Simulation summary

rhombohedral BaEu2WO6 in R-3 by PBE+U → largest on-site spin moment 6.720 μB
orthorhombic MgNiF4 in Cmmm by hybrid DFT (HSE06) → largest on-site spin moment 1.796 μB
monoclinic CoNiO2 in P2/m by DFT-PBEsol → largest on-site spin moment 2.370 μB
monoclinic Rb2Fe2ZnO4 in C2/c by PBE+U → largest on-site spin moment 3.660 μB